| Compound | Space group | System | Theory | Result |
|---|---|---|---|---|
| ordered HfSnS3.5Se0.5 | Cm | uniaxial [001] strain of +3%, laterally clamped | r2SCAN | strain energy 5.110 meV per atom; σ_uniaxial (tensile > 0) 2.348 GPa |
| γ-dicobalt silicate | - | under uniaxial strain of -2% in the [001] direction | MACE-MPA-0 (machine-learned potential) | strain energy 2.113 meV per atom; σ_uniaxial (tensile > 0) -3.420 GPa |
| ordered Si0.5Ge0.5 | Cm | biaxially strained by -3% in the (010) plane | Tersoff (force field) | strain energy 23.98 meV per atom; mean in-plane stress σ_∥ (positive = tensile) -6.281 GPa |
| gallium orthovanadate (GaVO4) | Pmc2_1 | biaxially strained by -2% in the (001) plane | PET-MAD-S 1.6 (machine-learned potential) | strain energy 7.289 meV per atom; mean in-plane stress σ_∥ (positive = tensile) -5.403 GPa |